- Hf5TaRu6 (space group Immm), (001) surface, 13.6 Å film: SG4 (remark: doubtful) density of states within about 0.2 eV of the Fermi level 0.530 states/eV per atom
- Cr4AgZnS8 (space group I-4m2): DFT-PBEsol density of states within about 0.4 eV of the Fermi level 0.356 states/eV per atom, spin polarisation near the Fermi level 87.76 %, largest spin moment on one atom 2.631 μB
- Rh4Cu3NiAl4 (space group Amm2): SevenNet-l3i5 (machine-learned potential) bulk modulus 79 GPa
- Mn2Rh3Ge, (010) thin film, ca. 13 Å thick, in the ordered crystal's own setting, outermost Mn sites occupied by Re: DFT-PBEsol (remark: doubtful) magnetic moment 1.06 μB/atom
- TlCdCrCl6 (space group P312), (11-20) surface plane, d_slab = 9.7 Å: DFT-r2SCAN electron affinity 5.53 eV
- Ba3Ta2TiO9 (space group P-3m1): TASK density of states within about 0.4 eV of the Fermi level 0.252 states/eV per atom
- MoPt2 (space group Cmcm), Pb substituting for Mo, 1 in 12: DFT-r2SCAN substitution energy 2.34 eV
- Ag5F6 (space group C2/m), (010) surface plane, d_slab = 14.6 Å: DFT-r2SCAN (remark: doubtful: it includes the strain energy of another functional's geometry) surface energy 0.76 J/m2
- Pd13Ag3 (space group Amm2), Au(Pd) defect (site 5 of 7), 1/26 substitution: DFT-r2SCAN density of states within about 0.4 eV of the Fermi level 1.293 states/eV per atom
- Hf2Si, (10-10) film, about 12 Å thick, with Ta for the outermost Hf: DFT-r2SCAN computed band gap 0.00 eV
- Cs2TlSb (space group P21/m): DFT (LDA) (remark: doubtful: it includes the strain energy of another functional's geometry) formation energy -0.35 eV/atom
- ZrAuGa (space group P3m1), V(Ga)[0] defect, cell size N_atoms = 54: DFT-r2SCAN density of states within about 0.4 eV of the Fermi level 0.348 states/eV per atom